Calculated properties

freestanding HfO2 membrane with (010) faces and 6 cation layers, derived from the polar oIII polymorph (Pca2_1), polar axis c, 2×1 cell, bare, doped with 2 Y for Hf and 1 O vacancy per 53 Å² cell, dopants in the outermost cation layer at the face with the higher vacuum level before doping by one-shot HSE06 on r2SCAN+rVV10 orbitals and geometries (remark: not checked against measurements) -> solution energy (taking up bixbyite Y2O3 and giving off monoclinic HfO2) -0.037 eV per Y